DFT results

Calculations on rhombohedral Ga1 Gd1 O3 (R3c, rhombohedral) with DFT-PBEsol yield a magnetic moment of 1.40 Bohr magnetons per atom.
Calculations on trigonal C3 Ta2 Zr4 (P3m1, trigonal) with r2SCAN+SOC yield a N(E) within ~0.2 eV of E_F of 0.869 states/eV per atom.
Experimentally, CuGaSe2 (I-42d) has a band gap of 1.68 eV (chalcopyrite). With PBE0, we obtain for chalcopyrite CuGaSe2 a calculated energy gap of 2.00 eV.
Calculations on tetragonal Sc1 Y2 Zn3 (P4/mmm, tetragonal) with DFT-PBEsol yield a N(E) within ~0.2 eV of E_F of 1.106 states/eV per atom, a Hill-averaged shear modulus G_H of 36.98 GPa, a polycrystalline Young's modulus (Hill) of 94.64 GPa, an elastic constant C11 of 98.89 GPa, an elastic constant C12 of 56.60 GPa and an elastic constant C13 of 56.81 GPa.
With PBE0-1/3, we obtain for rhombohedral Ba1 In1 O8 Rh3 Sr1 (R3m, rhombohedral) an elastic constant C44 of 11.41 GPa, a maximum zone-centre vibrational frequency of the computational cell of 629.9 cm^-1 and a Poisson's ratio (Voigt–Reuss–Hill average) of 0.383.
With DFT-r2SCAN, we obtain for monoclinic Al7 Pt1 (P2/m, monoclinic) a mean distance d_avg of the 12 nearest atoms from the Pt site of 2.770 Å.
Calculations on triclinic Al1 Au1 Ga1 Mg4 Pt3 (P1, triclinic) with DFT-PBEsol yield a compression modulus of 105 GPa.
With PET-MAD-S 1.6 (machine-learned potential), we obtain for MoSi2-type Ti2Pd (I4/mmm) (-0.75% biaxial strain in the (110) plane) a lowest zone-centre optic mode frequency (negative when imaginary) of 163.3 cm^-1.